Computed values

Compound	Case	Method	Remark	Result
amorphous Al2O3 surface bearing 7.2 OH groups per nm²	tris(acetylacetonato)ruthenium adsorbed, cell footprint 2.22 nm²	r2SCAN+rVV10	a lower, reacted state exists; one patch of a glass that a learned potential made; the slab has a lower form	shortest distance from the molecule's O to the surface's H 1.81 Å; net QTAIM (Bader) charge of the adsorbed species 0.01 e
amorphous SiO2 with 4.1 OH per nm²	bis(1-dimethylamino-2-propoxo)nickel adsorbed, 1.45 nm² cell	r2SCAN+rVV10	one patch of a glass that a learned potential made; the slab has a lower form	shortest distance from the molecule's O to the surface's H 1.37 Å; net QTAIM (Bader) charge of the adsorbed species 0.19 e
amorphous TiO2 surface bearing 4.1 OH groups per nm²	bis(acetylacetonato)dicarbonylruthenium adsorbed, cell footprint 1.46 nm²	r2SCAN+rVV10	a lower, reacted state exists; one patch of a glass that a learned potential made	shortest distance from the molecule's O to the surface's H 1.68 Å; maximum relative elongation of the molecule's Ru–O bonds on adsorption 3 %; net QTAIM (Bader) charge of the adsorbed species 0.05 e
TiN(111) capped with a complete NH layer in place of the next N layer	tricarbonyl(2,3-dimethylbutadiene)ruthenium adsorbed, cell footprint 0.93 nm²	r2SCAN+rVV10	-	shortest distance from the molecule's O to the surface's H 2.28 Å; net QTAIM (Bader) charge of the adsorbed species -0.03 e
amorphous HfO2 surface bearing 6.7 OH groups per nm²	Hf(NO3)4 adsorbed on a full inhibitor layer of butanethiol (bound by BuSH + OH* → C4H9S* + H2O; 3.3 per nm²), cell footprint 1.19 nm²	r2SCAN+rVV10	one patch of a glass that a learned potential made	shortest distance from the molecule's O to the surface's H 2.22 Å; shortest distance from the molecule's O to the surface's Hf 2.70 Å; shortest distance from the molecule's Hf to an inhibitor's S 2.66 Å; elevation of the precursor's Hf above the highest non-hydrogen atom of the undisturbed layer -1.4 Å; net QTAIM (Bader) charge of the adsorbed species -0.28 e